DFT results

Task: estimate the r2SCAN molecular dynamics result for one impact of a neutral 25 eV Ar atom on fluorinated m-HfO2(-111) holding 18.3 F/nm², after 4.6/nm² exchanges of O for 2 F (normal incidence, impact line 0.85 Å from a F atom 2.1 Å below the top and 1.61 Å from a Hf atom 2.9 Å below the top, slab at 0 K) (remark: not checked against measurements; one trajectory, not a mean).
Answer: θf (scattered Ar, from normal) 22 ° and scattering angle θ of reflected argon (from the direction of incidence) 158 °